DFT results

Compound	System	Theory	Remark	Result
isolated HfO₂(100) slab of 8 cation layers cleaved from the bulk polar orthorhombic Pmn21 phase	indexed on a 3.4 × 5.1 × 3.8 Å cell, with 3 H2O taken up on each face per 39 Å² cell	r2SCAN on r2SCAN+rVV10 geometries	the same calculation in r2SCAN+rVV10 missed its lab check	surface energy γ (mean of both faces, relative to the crystal and free H2O at 0 K) -0.12 J m⁻²; E_ads per H₂O on the clean slab (negative if exothermic) -1.675 eV
free-standing (010) slab of antipolar orthorhombic (Pbca) ZrO₂ with 6 cation layers	indexed on a 10.1 × 5.3 × 5.1 Å cell, at +1.5% biaxial strain, bare	r2SCAN on r2SCAN+rVV10 geometries	not checked against measurements; it may have no barrier to the lower form; only metastable	surface energy γ (mean of both faces, relative to the equally strained crystal) 1.58 J m⁻²; relative energy (unstrained monoclinic P21/c bulk taken as zero) 485.3 meV per cation; abs. face-to-face vacuum-level offset 0.00 eV